DFT results

r²SCAN gives the Y2CS(10-11) surface in P6_3/mmc (remark: may be polar) a surface energy of 1.4 J/m2.

r²SCAN+rVV10 gives the (110) surface of Tl2ZnSiTe4 in I-42m a surface energy of 0.3 J/m2.

r²SCAN predicts that the Ba2Sr3Ge2N6(1 1 0) surface in C2/c has a surface energy of 0.8 J/m2.

r²SCAN gives the Sr2Br3F13(1 0 0) surface in P-1 a surface energy of 0.1 J/m2.

r²SCAN+rVV10 predicts that the LiVCl6(10-17) surface in R-3 has a surface energy of 0.2 J/m2.

r²SCAN predicts that the SmNiB4(1 1 2) surface in I4/mmm (no spin) has a surface energy of 2.3 J/m2.

r²SCAN predicts that the chalcopyrite CdGeAs2(1 0 0) surface has a surface energy of 0.7 J/m2.

r²SCAN+rVV10 gives the (01-18) surface of MgTe in R-3m a surface energy of 0.6 J/m2.

r²SCAN gives the HfZrO(1 1 1) surface in Cmmm a surface energy of 1.9 J/m2.

r²SCAN gives the Mg5Hf9N14(1 0 -1) surface in C2/m a surface energy of 1.5 J/m2.

r²SCAN predicts that the GaSiPN4(1 1 0) surface in Cc (remark: may be polar) has a surface energy of 2.4 J/m2.

r²SCAN predicts that the (02-21) surface of TaNb2Mo3 in P-3m1 has a surface energy of 3.1 J/m2.

r²SCAN gives the W2IrAl2(0 0 1) surface in I4/mmm a surface energy of 2.3 J/m2.

r²SCAN predicts that the (120) surface of La3Ni3Si7 in Amm2 (no spin) has a surface energy of 1.4 J/m2.

r²SCAN predicts that the Co3TiO8(0 1 1) surface in P2_1/c has a surface energy of 1.3 J/m2.

r²SCAN gives the CaPtSi(2 1 0) surface in P2_13 a surface energy of 1.2 J/m2.

r²SCAN predicts that the Sc2S3(4 0 -1) surface in C2/m has a surface energy of 0.5 J/m2.

r²SCAN gives the MgBe3Te4(1 1 0) surface in I-42m a surface energy of 0.4 J/m2.

r²SCAN+rVV10 predicts that the Hf10CuGa2Sb5(0 0 1) surface in Cm has a surface energy of 1.6 J/m2.

r²SCAN+rVV10 gives the PaTe5(0 4 1) surface in Cmcm a surface energy of 0.2 J/m2.

r²SCAN+U predicts that the Au4WO5(1 2 1) surface in I-4 (remark: may be polar) has a surface energy of 0.4 J/m2.

r²SCAN+rVV10 predicts that the (112) surface of ZnGeAs2 in P-4m2 has a surface energy of 0.8 J/m2.

r²SCAN+rVV10 gives the (100) surface of GeIrSe in P21/c a surface energy of 1.1 J/m2.

r²SCAN gives the Cu6AlSi(0 0 1) surface in Pmm2 a surface energy of 1.3 J/m2.

r²SCAN gives the Mo2N(1 0 5) surface in I4_1/amd a surface energy of 2.4 J/m2.

r²SCAN predicts that the Sc2ZrN2Se(01-12) surface in P-3m1 has a surface energy of 1.0 J/m2.

r²SCAN predicts that the Mg6Pd3Sn(10-10) surface in P-3m1 has a surface energy of 0.9 J/m2.

r²SCAN gives the corundum-type V2O3(01-12) surface in R-3c a surface energy of 1.4 J/m2.

r²SCAN predicts that the LiCa3O(2 1 0) surface in Pm-3m has a surface energy of 0.6 J/m2.

Measurements on TiO2 (rutile, P42/mnm) find a mean surface energy of 2.2 J/m² (surface enthalpy). r²SCAN gives the TiO2(1 0 -1) surface in C2/m a surface energy of 0.4 J/m2.

r²SCAN predicts that the (20-21) surface of Ir2B3 in P63/mmc has a surface energy of 1.9 J/m2.

r²SCAN gives the ordered PbSe0.2S0.8(0 0 1) surface in I4/m a surface energy of 0.2 J/m2.